orthorhombic AgAuCuSbTe4 (#16) by DFT (r2SCAN) -> lowest optical phonon at the zone centre (negative if imaginary) 28.66 cm⁻¹
hexagonal RbCdSb (#194) by MACE-MPA-0+D3(BJ) (machine-learned potential) -> lowest optical phonon at the zone centre (negative if imaginary) 34.08 cm⁻¹
Li4NBr (R-3m) by DFT (PBEsol) -> lowest optical phonon at the zone centre (negative if imaginary) 117.6 cm⁻¹, mean electronic relative permittivity 4.448, mean lattice thermal conductivity at 300 K 3.192 W/(m K), lattice thermal conductivity across the c axis at 300 K 3.356 W/(m K), lattice thermal conductivity along the c axis at 300 K 2.863 W/(m K), mean lattice thermal conductivity at 300 K with a single isotope of each element 3.223 W/(m K)
trigonal Be2CdZn3Te6 (#156), applied [1-100]–[11-20] shear of +4.5% by DFT (PBEsol) -> lowest optical phonon at the zone centre (negative if imaginary) 24.34 cm⁻¹
TlTeS (P1) by DFT (PBEsol) -> lowest optical phonon at the zone centre (negative if imaginary) 29.28 cm⁻¹
trigonal Cu2TiAs2 (#164), keeping the Cu2HfAs2 lattice by DFT (r2SCAN) -> lowest optical phonon at the zone centre (negative if imaginary) 82.63 cm⁻¹
rhombohedral LiScSn2O6 (#146), -1.2% uniaxial strain parallel to [0001] by hybrid DFT (HSE06) -> lowest optical phonon at the zone centre (negative if imaginary) 173.2 cm⁻¹
rhombohedral MgSc2C (#166), keeping the MgSc2O lattice by DFT (PBEsol) -> lowest optical phonon at the zone centre (negative if imaginary) 115.3 cm⁻¹, resistivity from phonons at 300 K (in the basal plane) 21.76 μΩ cm, resistivity from phonons at 300 K (along c) 173.7 μΩ cm, electron-phonon coupling constant λ 0.412, electrons' mean free path at 300 K 5.749 nm
hexagonal BI3 (#176), external pressure of 4 GPa by PET-OMat-S+D3(BJ) (machine-learned potential) -> lowest optical phonon at the zone centre (negative if imaginary) 30.30 cm⁻¹
tetragonal MgAlGaSnAs4 (#82), external pressure of 1 GPa by hybrid DFT (HSE06) -> lowest optical phonon at the zone centre (negative if imaginary) 74.95 cm⁻¹
monoclinic SiSSe (#12), -4.5% isotropic strain within the (001) plane by SevenNet-0+D3(BJ) (machine-learned potential) -> lowest optical phonon at the zone centre (negative if imaginary) 67.90 cm⁻¹
monoclinic SrCu2SiSe2Te2 (#5) by hybrid DFT (HSE06) -> lowest optical phonon at the zone centre (negative if imaginary) 45.64 cm⁻¹
R-Nb2O5 (C2/m), -2% uniaxial strain along [001] by DFT (r2SCAN) -> lowest optical phonon at the zone centre (negative if imaginary) 116.2 cm⁻¹, mean electronic relative permittivity 4.954, long-wavelength refractive index (mean over directions) 2.226 [experiment: unstrained Nb2O5 (B, C2/c): refractive index = 2.64 (at 632.8 nm)]
hexagonal Ti2CSi (#194), +0.5% isotropic strain within the (0001) plane by DFT (r2SCAN) -> lowest optical phonon at the zone centre (negative if imaginary) 120.5 cm⁻¹
triclinic Ge4RuP4 (#1), +3% isotropic strain within the (001) plane by DFT (PBEsol) -> lowest optical phonon at the zone centre (negative if imaginary) 125.6 cm⁻¹
monoclinic Ca2BiSbO6 (#12) by SevenNet-0+D3(BJ) (machine-learned potential) -> lowest optical phonon at the zone centre (negative if imaginary) 38.29 cm⁻¹